amorphous InGaZnO_x (In/Ga/Zn molar ratio 2/3/1), O atom (bonded to 3 In and 1 Ga; to 2 In and 1 Ga without the defect; 3.76 Å from the defect) at interstitial H (charge -1; as a hydroxyl; nearest metals Ga at 2.3 Å, Zn at 2.5 Å, In at 2.6 Å, Ga at 3.1 Å and In at 3.1 Å) by r²SCAN (remark: not checked against measurements; a learned potential made the glass; metals trap two of the electrons, and in HSE06 such forms are almost never as stable as charge +1; includes a lasting rearrangement of the glass; without the cell's charged background, about 0.2 eV higher per unit of positive charge; with the core hole its sign may differ) => ΔE_B(O 1s, initial state) with respect to the pristine-film O average 0.15 eV, initial-state ΔBE(O 1s) vs. the same atom without the defect 0.58 eV
a-InGaO (In:Ga = 1:2), O atom (bonded to 1 In and 2 Ga; 2.81 Å from the defect) at interstitial H (charge +1; as a hydroxyl; nearest metals Ga at 2.5 Å, In at 2.9 Å, In at 2.9 Å, Ga at 3.0 Å and Ga at 3.2 Å) by r²SCAN (remark: not checked against measurements; a learned potential made the glass; the structure isn't a minimum in HSE06; without the cell's charged background, about 0.2 eV higher per unit of positive charge; with the core hole its sign may differ) => ΔE_B(O 1s, initial state) with respect to the pristine-film O average -0.10 eV, initial-state ΔBE(O 1s) vs. the same atom without the defect 0.02 eV
a-InZnO (In:Zn = 1:5), O atom (bonded to 2 In and 2 Zn; 3.32 Å from the defect) at an O vacancy (charge +2; the missing O was bonded to 1 In and 2 Zn; nearest metals In at 2.1 Å, Zn at 2.3 Å, Zn at 2.4 Å, Zn at 3.1 Å and Zn at 3.1 Å) by r²SCAN (remark: not checked against measurements; a learned potential made the glass; without the cell's charged background, about 0.2 eV higher per unit of positive charge; with the core hole its sign may differ) => ΔE_B(O 1s, initial state) with respect to the pristine-film O average -0.32 eV, initial-state ΔBE(O 1s) vs. the same atom without the defect -0.12 eV
amorphous InGaZnO_x (In/Ga/Zn molar ratio 5/1/6), O atom (bonded to 3 In and 1 Zn; 3.13 Å from the defect) at an O vacancy holding two H (charge +2; as one H on metal and a hydroxyl; the missing O was bonded to 2 In and 1 Ga; nearest metals Ga at 1.8 Å, In at 2.3 Å, In at 2.4 Å, Zn at 3.4 Å and Zn at 3.7 Å) by r²SCAN (remark: not checked against measurements; a learned potential made the glass; without the cell's charged background, about 0.2 eV higher per unit of positive charge; with the core hole its sign may differ) => ΔE_B(O 1s, initial state) with respect to the pristine-film O average -0.27 eV, initial-state ΔBE(O 1s) vs. the same atom without the defect 0.06 eV
a-InGaO (In:Ga = 2:1), O atom (bonded to 3 In; 3.80 Å from the defect) at an O vacancy holding two H (charge 0; as two H on metals; the missing O was bonded to 2 In and 1 Ga; nearest metals Ga at 1.9 Å, In at 2.0 Å, In at 2.1 Å, In at 3.4 Å and In at 3.8 Å) by r²SCAN (remark: not checked against measurements; a learned potential made the glass; the structure isn't a minimum in HSE06; includes a lasting rearrangement of the glass; with the core hole its sign may differ) => ΔE_B(O 1s, initial state) with respect to the pristine-film O average -0.49 eV, initial-state ΔBE(O 1s) vs. the same atom without the defect -0.18 eV
amorphous InGaZnO_x (In/Ga/Zn molar ratio 1/2/1), O atom (bonded to 2 Ga and 1 Zn; 3.06 Å from the defect) at interstitial H (charge -1; as H on metal; nearest metals Ga at 1.5 Å, Ga at 2.6 Å, Ga at 2.8 Å, Ga at 3.4 Å and Zn at 3.4 Å) by r²SCAN (remark: not checked against measurements; a learned potential made the glass; usually not the lowest form at this charge; includes a lasting rearrangement of the glass; without the cell's charged background, about 0.2 eV higher per unit of positive charge; with the core hole its sign may differ) => ΔE_B(O 1s, initial state) with respect to the pristine-film O average -0.30 eV, initial-state ΔBE(O 1s) vs. the same atom without the defect 0.09 eV
amorphous In-Ga-Zn oxide (In:Ga:Zn = 2:1:2), O atom (bonded to 1 In, 1 Ga and 1 Zn; 2.80 Å from the defect) at an O vacancy (charge +2; the missing O was bonded to 1 In, 1 Ga and 1 Zn; nearest metals Zn at 2.7 Å, Zn at 2.7 Å, Ga at 2.8 Å, In at 3.1 Å and Ga at 3.6 Å) by r²SCAN (remark: not checked against measurements; a learned potential made the glass; includes a lasting rearrangement of the glass; without the cell's charged background, about 0.2 eV higher per unit of positive charge; with the core hole its sign may differ) => ΔE_B(O 1s, initial state) with respect to the pristine-film O average 0.41 eV, initial-state ΔBE(O 1s) vs. the same atom without the defect 0.34 eV
a-GaZnO (Ga:Zn = 5:1), O atom (bonded to 3 Ga; 3.42 Å from the defect) at an O vacancy (charge +2; the missing O was bonded to 3 Ga; nearest metals Ga at 2.0 Å, Ga at 2.2 Å, Ga at 2.2 Å, Ga at 3.1 Å and Ga at 3.6 Å) by r²SCAN (remark: not checked against measurements; a learned potential made the glass; without the cell's charged background, about 0.2 eV higher per unit of positive charge; with the core hole its sign may differ) => ΔE_B(O 1s, initial state) with respect to the pristine-film O average 0.41 eV, initial-state ΔBE(O 1s) vs. the same atom without the defect 0.34 eV
a-GaZnO (Ga:Zn = 1:1), O atom (bonded to 2 Ga and 1 Zn; 3.11 Å from the defect) at interstitial H (charge +1; as a hydroxyl; nearest metals Zn at 2.4 Å, Zn at 2.4 Å, Zn at 2.6 Å, Ga at 2.7 Å and Zn at 2.7 Å) by r²SCAN (remark: not checked against measurements; a learned potential made the glass; includes a lasting rearrangement of the glass; without the cell's charged background, about 0.2 eV higher per unit of positive charge; with the core hole its sign may differ) => ΔE_B(O 1s, initial state) with respect to the pristine-film O average -0.26 eV, initial-state ΔBE(O 1s) vs. the same atom without the defect -0.06 eV
a-GaZnO (Ga:Zn = 1:5), O atom (bonded to 2 Ga and 2 Zn; 3.18 Å from the defect) at an O vacancy (charge +2; the missing O was bonded to 1 Ga and 2 Zn; nearest metals Zn at 1.8 Å, Zn at 1.8 Å, Ga at 2.9 Å, Zn at 3.1 Å and Zn at 3.5 Å) by r²SCAN (remark: not checked against measurements; a learned potential made the glass; without the cell's charged background, about 0.2 eV higher per unit of positive charge; with the core hole its sign may differ) => ΔE_B(O 1s, initial state) with respect to the pristine-film O average 0.44 eV, initial-state ΔBE(O 1s) vs. the same atom without the defect -0.48 eV
amorphous In2O3, O atom (bonded to 4 In; 3.32 Å from the defect) at an O vacancy holding one H (charge +1; as H on metal; the missing O was bonded to 4 In; nearest metals In at 2.2 Å, In at 2.3 Å, In at 2.3 Å, In at 2.6 Å and In at 3.9 Å) by r²SCAN (remark: not checked against measurements; a learned potential made the glass; without the cell's charged background, about 0.2 eV higher per unit of positive charge; with the core hole its sign may differ) => ΔE_B(O 1s, initial state) with respect to the pristine-film O average 0.45 eV, initial-state ΔBE(O 1s) vs. the same atom without the defect 0.20 eV
a-InGaO (In:Ga = 1:5), O atom (neighbours Ga at 1.84 Å (which has 4 O), Ga at 1.84 Å (4 O), Ga at 1.96 Å (5 O); 2.37 Å from the defect) at an O vacancy (charge +2; the missing O was bonded to 3 Ga; nearest metals Ga at 2.1 Å, Ga at 2.3 Å, Ga at 2.7 Å, Ga at 2.7 Å and Ga at 3.8 Å) by r²SCAN (remark: not checked against measurements; a learned potential made the glass; without the cell's charged background, about 0.2 eV higher per unit of positive charge; with the core hole its sign may differ) => ΔE_B(O 1s, initial state) with respect to the pristine-film O average 0.49 eV, initial-state ΔBE(O 1s) vs. the same atom without the defect 1.16 eV